Computed values

* stack of two ZrTe3 monolayers: r2SCAN+rVV10 (remark: this method failed a lab check: work of separation) energy per unit area required to separate the layers 0.375 J/m2
* cubic GaN (110)/CaPtF6 (12-32): r2SCAN+rVV10 work per unit area to separate the interface into two free surfaces 1.21 J/m2, minimum atom–atom distance between film and substrate 1.84 Å, interface dipole Δ 0.0463 eV
* Nb2B3 (010)/SrPd2 (110): r2SCAN+rVV10 work per unit area to separate the interface into two free surfaces 3.10 J/m2, minimum atom–atom distance between film and substrate 2.54 Å, Φ(Nb2B3) − Φ(SrPd2) 0.577 eV
* PtAs2 (100)/LiF (100): r2SCAN+rVV10 work per unit area to separate the interface into two free surfaces 0.247 J/m2, minimum atom–atom distance between film and substrate 2.99 Å, interface dipole Δ 0.340 eV
* Rh (100)/CaZrO3 (100): r2SCAN+rVV10 (remark: this method failed a lab check: work of separation) work per unit area to separate the interface into two free surfaces 1.95 J/m2
* Ti3B4 (001)/cubic La (111): r2SCAN+rVV10 work per unit area to separate the interface into two free surfaces 2.05 J/m2, minimum atom–atom distance between film and substrate 2.96 Å, Φ(Ti3B4) − Φ(La) 0.410 eV
* F-43m ZnTe(110) on I4/m Ba2CaWO6(112): r2SCAN+rVV10 work per unit area to separate the interface into two free surfaces 0.774 J/m2, minimum atom–atom distance between film and substrate 1.90 Å, interface dipole Δ 0.891 eV
* rhombohedral LaAlO3 (10-14)/Sb2S3 (100): r2SCAN+rVV10 work per unit area to separate the interface into two free surfaces 0.700 J/m2, minimum atom–atom distance between film and substrate 2.22 Å, interface dipole Δ -0.358 eV
* Pt3Te4 (0001)/LiAlGe (110): r2SCAN+rVV10 (remark: this method failed a lab check: work of separation) work per unit area to separate the interface into two free surfaces 0.604 J/m2
* FeNi3 (100)/Fe2B (001): r2SCAN+rVV10 work per unit area to separate the interface into two free surfaces 5.35 J/m2, minimum atom–atom distance between film and substrate 2.14 Å, Φ(FeNi3) − Φ(Fe2B) -0.698 eV
* Cu3Al (100)/TiSe2 (0001): r2SCAN+rVV10 work per unit area to separate the interface into two free surfaces 1.11 J/m2, minimum atom–atom distance between film and substrate 2.38 Å, Φ(Cu3Al) − Φ(TiSe2) -0.619 eV
* Mo (100)/MoSi2 (001): r2SCAN+rVV10 work per unit area to separate the interface into two free surfaces 5.54 J/m2, minimum atom–atom distance between film and substrate 2.68 Å, Φ(Mo) − Φ(MoSi2) -0.688 eV
* ScSb (100)/Si3Ge (110) [diamond structure (100)]: r2SCAN+rVV10 (remark: this method failed a lab check: work of separation) work per unit area to separate the interface into two free surfaces 0.913 J/m2
* Im-3m Nb(110) on Pmn21 Ag3PSe4(010): r2SCAN+rVV10 (remark: this method failed a lab check: work of separation) work per unit area to separate the interface into two free surfaces 2.95 J/m2
* Nb3S4 (10-10)/LaH2 (111): r2SCAN+rVV10 work per unit area to separate the interface into two free surfaces 1.89 J/m2, minimum atom–atom distance between film and substrate 2.03 Å, Φ(Nb3S4) − Φ(LaH2) 2.42 eV
* InSe (0001) (P63/mmc)/Rb2PtCl6 (111): r2SCAN+rVV10 work per unit area to separate the interface into two free surfaces 0.223 J/m2, minimum atom–atom distance between film and substrate 3.45 Å, interface dipole Δ 0.215 eV
* PbSe (100)/MgO (100): r2SCAN+rVV10 work per unit area to separate the interface into two free surfaces 0.477 J/m2, minimum atom–atom distance between film and substrate 3.12 Å, interface dipole Δ -0.122 eV
* ZrTe2 (0001)/MoSi2 (110): r2SCAN+rVV10 work per unit area to separate the interface into two free surfaces 0.908 J/m2, minimum atom–atom distance between film and substrate 2.74 Å, Φ(ZrTe2) − Φ(MoSi2) 0.807 eV
* F-43m TbNiSb(100) on Fd-3m Si(100), fit 2: r2SCAN+rVV10 work per unit area to separate the interface into two free surfaces 2.29 J/m2, minimum atom–atom distance between film and substrate 2.20 Å, interface dipole Δ -1.15 eV
* SrGa4O7 (100)/SrN2O6 (111): r2SCAN+rVV10 work per unit area to separate the interface into two free surfaces 0.787 J/m2, minimum atom–atom distance between film and substrate 2.03 Å, interface dipole Δ -0.531 eV
* Ru (10-10)/Ag2ZnSiS4 (010): r2SCAN+rVV10 (remark: this method failed a lab check: work of separation) work per unit area to separate the interface into two free surfaces 1.89 J/m2
* Pa-3 RuTe2(100) on Fm-3m BaSe(100): r2SCAN+rVV10 work per unit area to separate the interface into two free surfaces 0.472 J/m2, minimum atom–atom distance between film and substrate 3.43 Å, interface dipole Δ 0.899 eV
* hexagonal C (0001)/Ba3As2O8 (0001): r2SCAN+rVV10 (remark: this method failed a lab check: work of separation) work per unit area to separate the interface into two free surfaces 0.330 J/m2
* R3m BaTiO3(11-20) on I41/amd CaCrO4(101), fit 2: r2SCAN+rVV10 work per unit area to separate the interface into two free surfaces 1.02 J/m2, minimum atom–atom distance between film and substrate 2.10 Å, interface dipole Δ -0.819 eV